Simulation summary

With HISS, we obtain for a Ge dangling bond (backed by three O) with Al in place of the Ge near the interface of GeO2 on Ge(001) (at a depth of 3.6 Å in amorphous GeO<sub>2</sub> from interface 2) (remark: one site in one model; a nearby site is lower; a lower state of another sort isn't counted; includes a wider rearrangement of the stack; a hybrid's energy for a metal is a doubtful reference; not checked against measurements) a passivation reaction energy (negative if exothermic) exchanging atoms with fcc Al and Ge (Fermi level at mid-gap of Ge) of -4.58 eV.